Q: What does PET-OMat-S (machine-learned potential) give for ZrTi3B8 (space group P6/mmm)?
A: The formation energy per atom is -1.00 eV atom⁻¹.

Task: estimate the LAK result for ZnNaP(100) (space group No. 129) (12.0 Å thick film).
Answer: E_vac − E_VBM 3.96 eV

Task: estimate the LDA result for a film with its surfaces parallel to the (100) planes of SrSi (thickness ≈ 9 Å, Ca substituted for the outermost Sr).
Answer: electronic density of states near the Fermi level (within about 0.2 eV) 0.757 states/eV per atom

Task: estimate the PBE result for NaCl-type SrSe.
Answer: computed VBM–CBM gap 2.23 eV
Measurements on it find an optical gap of 3.73 eV (NaCl type, 300 K, absorption edge).